rhombohedral MgO<sub>6</sub>V<sub>2</sub>Zr [R3, #146], neutral O vacancy (Vac<sub>O</sub>) (site 2 of 2), 40-site supercell, all Δμ = 0 relative to the elemental phases by r2SCAN+rVV10 -> defect formation enthalpy ΔH<sub>f</sub> 6.2 eV
full-Heusler Co<sub>2</sub>GaTi, Cu substitutional on Co (Cu<sub>Co</sub>), 1 in every 16 substituted by PBEsol -> cell length a 5.763 Å, avg. dopant–NN distance (8 neighbors) 2.513 Å, relative change in volume per atom 0.529 %
tetragonal BaBiY(100) surface [I4/mmm, #139], 9.8 Å thin film by optB88-vdW -> electron work function 2.1 eV
orthorhombic CGe<sub>2</sub>Si<sub>3</sub> [C222<sub>1</sub>, #20], neutral Si vacancy (V<sub>Si</sub>) (next to 1 C), 24 atoms/cell by r2SCAN -> maximum host-atom displacement 0.351 Å
trigonal H<sub>2</sub>S<sub>2</sub>Sr [P-3m1, #164], 2D sheet, 2 monolayers by HSE06+D3 -> VBM depth below vacuum 6.0 eV
tetragonal MoNi<sub>2</sub>Si<sub>2</sub> [P4/mbm, #127], Sb substitutional on Si (Sb<sub>Si</sub>), 1 in every 12 substituted by r2SCAN -> cell length a 6.786 Å, c lattice constant 2.646 Å, avg. dopant–NN distance (11 neighbors) 2.604 Å, relative change in volume per atom 2.976 %
monoclinic AgAu<sub>5</sub>In<sub>2</sub> [C2, #5] by MACE-MPA-0 (machine-learned potential) -> bulk modulus B 101 GPa
ZrCoNiZn [F-43m] by r2SCAN -> cell length a 6.018 Å, density 8.359 g/cm3, average distance from each atom to its closest neighbor 2.606 Å, minimum atomic pair distance r<sub>min</sub> 2.606 Å
Sc6P2Te3S [P-1], As substituting for P, 1 in 6 by PBEsol -> energy of substitution 0.4 eV
TaW2Mo [Imm2] by HSE06 (remark: doubtful: it includes the strain energy of another functional's geometry) -> heat of formation -0.1 eV per atom
tetragonal CaFeIrP<sub>2</sub> [I-4m2, #119] by PET-OMat-S (machine-learned potential) -> lowest optical phonon frequency at Γ (imaginary shown as negative) 146.6 cm-1
rhombohedral GaInO<sub>2</sub>(10-10) surface [R-3m, #166], 5.2 Å thin film by PBEsol -> computed bandgap energy 0.0 eV
orthorhombic KNi<sub>2</sub>P<sub>2</sub>Sb<sub>2</sub> [Immm, #71] by PBEsol -> heat of formation -0.3 eV per atom
Ba2SrZn2Ga2 [R-3m], (11-20) surface, 6.7 Å film by r2SCAN -> average distance from each atom to its closest neighbor 2.864 Å, separation of the film's two opposite outermost atomic planes 4.863 Å, minimum atomic pair distance r<sub>min</sub> 2.484 Å
Zr3Pd2Al [P4/mmm] by rev-vdW-DF2 -> density of electronic states g(E) within roughly 0.4 eV on either side of the Fermi level 0.884 states/eV per atom
Ga5AlN3Sb3 [Cm], (010) surface, 5.6 Å film by r2SCAN+D3(BJ)+SOC (remark: doubtful: it includes the strain energy of another functional's geometry) -> surface energy γ 0.7 J/m2
rhombohedral AuP<sub>8</sub>Pd<sub>3</sub> [R-3, #148] by PBEsol -> density of electronic states g(E) within roughly 0.4 eV on either side of the Fermi level 0.357 states/eV per atom
tetragonal Al<sub>3</sub>As<sub>2</sub>P [I-4m2, #119], neutral P interstitial (P<sub>i</sub>), 30-site supercell, all Δμ = 0 relative to the elemental phases by SevenNet-0 (machine-learned potential) -> defect formation enthalpy ΔH<sub>f</sub> 2.1 eV
Pb4S3Se [Pmmn], (100) surface, 4.2 Å film by r2SCAN -> average distance from each atom to its closest neighbor 2.720 Å, separation of the film's two opposite outermost atomic planes 2.089 Å, minimum atomic pair distance r<sub>min</sub> 2.701 Å
tetragonal In<sub>2</sub>MoNi<sub>12</sub>V [I4/mmm, #139] by r2SCAN -> density of electronic states g(E) within roughly 0.4 eV on either side of the Fermi level 0.737 states/eV per atom
YWO4 [Cmmm], (010) surface, 6.9 Å film by r2SCAN -> average distance from each atom to its closest neighbor 2.003 Å, separation of the film's two opposite outermost atomic planes 6.072 Å, minimum atomic pair distance r<sub>min</sub> 1.939 Å
Sn4Ge10SiC [P1] by HSE06 (remark: doubtful: it includes the strain energy of another functional's geometry) -> heat of formation 0.2 eV per atom
triclinic As<sub>2</sub>Cs<sub>2</sub>CuNi [P1, #1] by r2SCAN -> energy relative to the composition-weighted average of CsCuAs and CsNiAs in their C2/m forms 6.777 meV/atom
cubic AgCuScY(110) surface [F-43m, #216], 9.7 Å thin film by rev-vdW-DF2 (remark: doubtful: it includes the strain energy of another functional's geometry) -> surface energy γ 1.2 J/m2
Au8Sn2SiGeSb4 [C2/m] by PBEsol -> Ge–neighbour distance averaged over the 6 closest atoms 2.684 Å, Si–neighbour distance averaged over the 6 closest atoms 2.582 Å
Ti5Co [P63/mmc], (10-10) surface, 9.4 Å film by r2SCAN -> average distance from each atom to its closest neighbor 2.461 Å, separation of the film's two opposite outermost atomic planes 8.052 Å, minimum atomic pair distance r<sub>min</sub> 2.356 Å
monoclinic Co<sub>4</sub>IrRu<sub>2</sub> [Cm, #8] by PBEsol -> cell length a 4.495 Å, cell parameter along the b axis 2.595 Å, c lattice constant 14.44 Å, density 12.49 g/cm3, average distance from each atom to its closest neighbor 2.485 Å, Ir–neighbour distance averaged over the 12 closest atoms 2.615 Å
Ba3GeO [Pnma], (001) surface, 14.9 Å film by r2SCAN -> conduction band minimum below the vacuum level 1.4 eV
monoclinic CaV<sub>2</sub>O<sub>6</sub> (calcium metavanadate) [C2/m, #12], Nb substitutional on vanadium (Nb<sub>V</sub>), 1 in every 6 substituted by HSE06 (remark: doubtful: it includes the strain energy of another functional's geometry) -> energy of substitution -1.0 eV
monoclinic AuBaS<sub>3</sub>Sc(010) surface [P2<sub>1</sub>/m, #11], 9.8 Å thin film by LDA (remark: doubtful: it includes the strain energy of another functional's geometry) -> surface energy γ 0.7 J/m2
Sc2Se3 [P-3m1], sheet, 3 layers by r2SCAN+D3(BJ) -> conduction band minimum below the vacuum level 5.0 eV
monoclinic MoV<sub>10</sub>(100) surface [C2/m, #12], 15.9 Å thin film by r2SCAN -> density of electronic states g(E) within roughly 0.2 eV on either side of the Fermi level 1.299 states/eV per atom